DFT results

At the HSE06 on r2SCAN geometries level, an H atom (neighbours Zn at 1.73 Å (which has 3 O), In at 1.90 Å (4 O); nearest O at 2.63 and 2.94 Å) at an O vacancy holding one H (charge +1; as H on metal; the missing O was bonded to 1 In, 1 Ga and 1 Zn; nearest metals In at 2.1 Å, Zn at 2.4 Å, Ga at 3.3 Å, In at 3.5 Å and Zn at 3.7 Å) in low-density amorphous structure of InGaZnO<sub>4</sub> at 5.24 grams per cubic centimetre (remark: such values missed their lab check, which had only other elements; a learned potential made the glass; includes a lasting rearrangement of the glass) shows a ²H NMR quadrupolar coupling parameter C_Q of 0.051 MHz and a quadrupole asymmetry parameter η of 0.44.